Computed values

Crystal; Case; Functional; Remark; Result
O vacancy with added H and Cl near the interface of Si4O5N2 on Si(001); z = 0.3 Å into amorphous Si4O5N2, with z = 0 at interface 1; r2SCAN; "one site in one model; its depth differs with its charge; not checked against measurements"; "passivation reaction energy (negative if exothermic) exchanging atoms with H2 molecules and Cl2 molecules (Fermi level at mid-gap of Si) -1.74 eV; passivation reaction energy (negative if exothermic) from HCl (Fermi level at mid-gap of Si) -0.77 eV"
regular Si-Si bond with added H and Cl near the interface of SiO2 on Si0.75Ge0.25(001) strained to Si; 1.6 Å deep in Si0.75Ge0.25, measured from interface 1; HSE06; "one site in one model; not checked against measurements"; "passivation reaction energy (negative if exothermic) exchanging atoms with H2 molecules and Cl2 molecules (Fermi level at mid-gap of Si0.75Ge0.25) -0.10 eV; passivation reaction energy (negative if exothermic) from HCl (Fermi level at mid-gap of Si0.75Ge0.25) 0.88 eV"